Calculated properties

formula & system & theory & remark & result \\
\hline
Ge dangling bond backed by two Si and one Ge near the interface of SiO$_2$ on relaxed Si$_{0.75}$Ge$_{0.25}$(001) & 0.9 Å into the Si0.75Ge0.25 from interface 1, total charge 0, reaction: Ge• + H2O → Ge-OH + H & RPBE & one path at one site in one model; the released atom ends up bonded, not free; not checked against measurements & forward activation energy 0.78 eV; E$_a$,rev 0.59 eV; reaction energy (negative = exothermic) 0.19 eV \\
dangling bond of N3≡Ga• type near the SiO$_2$ interface with both polar faces of Al$_{0.25}$Ga$_{0.75}$N & 0.6 Å into the Al0.25Ga0.75N from interface 1, the metal face, (0001), of Al0.25Ga0.75N against SiO2, total charge 0, reaction: Ga• + H2O → Ga-OH + H & DFT-HSE06 & one path at one site in one model; the released atom ends up bonded, not free; not checked against measurements & forward activation energy 1.85 eV \\
a Ga dangling bond (backed by three As) near the interface of HfO2 on GaAs(110) & 1.0 Å into the GaAs from interface 2, the lower (110) face of GaAs against HfO2, total charge 0, reaction: Ga• + H2O → Ga-OH + H & LC-ωPBE & one path at one site in one model; the dangling bond's spin starts on another atom; the released atom ends up bonded, not free; the reactants have a lower arrangement; not checked against measurements & forward activation energy 0.56 eV; reaction energy (negative = exothermic) -0.71 eV \\
an In dangling bond (backed by two As and two O) near the interface of Al2O3 on In-terminated InAs(001) & 1.0 Å into the InAs from interface 1, the upper cation-terminated (001) face of InAs against Al2O3, total charge 0, reaction: In• + HF → In-F + H & DFT-HSE06 & one path at one site in one model; the released atom ends up bonded, not free; an end point may not be fully relaxed; may include a change elsewhere in the stack; the path dips below its start; the reactants have a lower arrangement; a carrier stays in the bands, so the reacting atoms have another charge; not checked against measurements & forward activation energy 0.41 eV; reaction energy (negative = exothermic) 0.09 eV \\
vacant O site near the interface of orthorhombic-phase Hf$_{0.5}$Zr$_{0.5}$O$_2$(100) on amorphous SiO$_2$ & 0.6 Å into the amorphous SiO2 from interface 1, total charge +2, reaction: H in the O vacancy + H on a nearby anion → the vacancy + H2 & HISS & one path at one site in one model; more than one step, with one saddle converged; not checked against measurements & forward activation energy 2.31 eV \\
oxygen vacancy (V_O) in the vicinity of the Al$_2$O$_3$/GaN(0001) interface & 1.1 Å into the amorphous Al2O3 from interface 2, the N face, (000-1), of GaN against Al2O3, total charge +2, reaction: among the atoms of H in the O vacancy + H on a nearby anion, a step that breaks N-H, Al-H, Al-O, Al-H and Al-O and forms N-Al, Al-H, Al-H and O-H & HISS & one path at one site in one model; a more direct path may be much lower; not checked against measurements & forward activation energy 1.51 eV; E$_a$,rev 1.64 eV \\
a regular Hf-O bond near the interface of HfO2 on Ge(001) & 1.8 Å into the amorphous HfO2 from interface 1, the upper (001) face of Ge against HfO2, total charge 0, reaction: among the atoms of Hf-O + HF, a step that breaks O-Hf, O-Hf, O-Hf, O-Hf, Hf-O and O-H and forms O-Hf and O-H & DFT-HSE06 & one path at one site in one model; a more direct path may be much lower; not checked against measurements & forward activation energy 1.81 eV; E$_a$,rev 2.41 eV \\
HfO$_2$/Si(001) interface with a nearby oxygen vacancy & 1.0 Å into the amorphous HfO2 from interface 2, the lower (001) face of Si against HfO2, total charge 0, reaction: the O vacancy + H2 → 2 H on its cations & DFT-HSE06 & one path at one site in one model; the H2 is bound to the site; may include a change elsewhere in the stack; not checked against measurements & forward activation energy 0.08 eV; E$_a$,rev 1.35 eV; reaction energy (negative = exothermic) -1.27 eV \\
an S vacancy near the interface of amorphous Al2O3 on monolayer MoS2 & 1.5 Å into the monolayer MoS2 from interface 1, total charge +2, reaction: H in the S vacancy + H on a nearby anion → the vacancy + H2 & HISS & one path at one site in one model; a lower spin state wasn't relaxed; not checked against measurements & forward activation energy 0.69 eV \\
ordinary Si–O bond near the interface between the SiO$_2$ film and the GaN(1-100) surface & 1.3 Å into the amorphous SiO2 from interface 1, total charge 0, reaction: among the atoms of Si-O + a free H atom, a step that forms O-H & RPBE & one path at one site in one model; a more direct path may be much lower; not checked against measurements & forward activation energy 0.68 eV \\
unsaturated bond on a Si atom bonded to three other Si atoms, close to the interface of HfSiO$_4$ on Si(001) & 0.5 Å into the Si from interface 2, the lower (001) face of Si against HfSiO4, total charge 0, reaction: Si• + HCl → Si-Cl + H & LC-ωPBE & one path at one site in one model; a route with other bond changes is lower; the released atom ends up bonded, not free; not checked against measurements & forward activation energy 1.05 eV; E$_a$,rev 2.59 eV \\
unbroken Si-N bond near the Si$_4$O$_5$N$_2$-on-Si(001) interface & 0.9 Å into the Si from interface 1, total charge 0, reaction: Si-N + H2O → Si-OH + H-N & r2SCAN+rVV10 & one path at one site in one model; an end point may not be fully relaxed; not checked against measurements & forward activation energy 3.66 eV; E$_a$,rev 2.19 eV; reaction energy (negative = exothermic) 1.47 eV \\